Calculations on tetragonal CoRu2Zr3 (space group P4/mmm, no. 123) with r²SCAN yield an elastic constant (C11) of 316 GPa, an elastic constant (C12) of 101 GPa, an elastic constant (C13) of 103 GPa, an elastic constant (C33) of 281 GPa, an elastic constant (C44) of 68.2 GPa and an elastic constant (C66) of 65.9 GPa. With r²SCAN, we obtain for AgHg2BS4 (space group Pmn21) an elastic constant (C44) of 18.4 GPa, an elastic constant (C55) of 21.1 GPa and an elastic constant (C66) of 18.8 GPa. Calculations on orthorhombic Ge2Si2Ti5 (space group Cmce, no. 64) with r²SCAN (remark: elastically unstable) yield an elastic constant (C11) of 270 GPa, an elastic constant (C12) of 75.4 GPa, an elastic constant (C13) of 78.7 GPa, an elastic constant (C22) of 268 GPa, an elastic constant (C23) of 64.1 GPa and an elastic constant (C33) of 265 GPa. Calculations on PuOs2 (space group P63/mmc) with r²SCAN yield an elastic constant (C11) of 300 GPa, an elastic constant (C12) of 205 GPa, an elastic constant (C13) of 170 GPa, an elastic constant (C33) of 294 GPa and an elastic constant (C44) of 32.5 GPa. With r2SCAN+rVV10, we obtain for tetragonal PdSr4 (space group I4/mmm, no. 139) an elastic constant (C11) of 37.4 GPa, an elastic constant (C12) of 11.2 GPa, an elastic constant (C13) of 8.4 GPa, an elastic constant (C33) of 23.1 GPa, an elastic constant (C44) of 10.0 GPa and an elastic constant (C66) of 11.5 GPa. With r²SCAN, we obtain for triclinic I6InK3O18 (space group P-1, no. 2) an elastic constant (C11) of 57.1 GPa, an elastic constant (C12) of 14.1 GPa, an elastic constant (C13) of 17.5 GPa, an elastic constant (C22) of 62.4 GPa, an elastic constant (C23) of 14.1 GPa and an elastic constant (C33) of 63.8 GPa. Calculations on Ta6C3N (space group R3) with r²SCAN yield an elastic constant (C11) of 502 GPa, an elastic constant (C12) of 175 GPa, an elastic constant (C13) of 221 GPa, an elastic constant (C33) of 478 GPa, an elastic constant (C44) of 132 GPa and an elastic constant (C14) of -18.8 GPa. Calculations on MnP-type AsCo with r²SCAN yield an elastic constant (C11) of 288 GPa, an elastic constant (C12) of 127 GPa, an elastic constant (C13) of 115 GPa, an elastic constant (C22) of 273 GPa, an elastic constant (C23) of 100 GPa and an elastic constant (C33) of 226 GPa. With r²SCAN, we obtain for orthorhombic CuLa2RhZn4 (space group Amm2, no. 38) an elastic constant (C11) of 95.6 GPa, an elastic constant (C12) of 86.3 GPa, an elastic constant (C13) of 43.5 GPa, an elastic constant (C22) of 121 GPa, an elastic constant (C23) of 58.4 GPa and an elastic constant (C33) of 107 GPa. Calculations on orthorhombic AlAuEu (space group Pnma, no. 62) with r²SCAN yield an elastic constant (C11) of 117 GPa, an elastic constant (C12) of 42.6 GPa, an elastic constant (C13) of 56.9 GPa, an elastic constant (C22) of 122 GPa, an elastic constant (C23) of 57.7 GPa and an elastic constant (C33) of 92.4 GPa. Calculations on tetragonal HfPt2Sr (space group P4/mmm, no. 123) with r²SCAN yield an elastic constant (C11) of 163 GPa, an elastic constant (C12) of 83.2 GPa, an elastic constant (C13) of 62.7 GPa, an elastic constant (C33) of 167 GPa, an elastic constant (C44) of 32.6 GPa and an elastic constant (C66) of 48.7 GPa. Calculations on BaCaAuSb (space group F-43m) with r2SCAN+rVV10 yield an elastic constant (C11) of 83.8 GPa, an elastic constant (C12) of 21.6 GPa and an elastic constant (C44) of 7.9 GPa.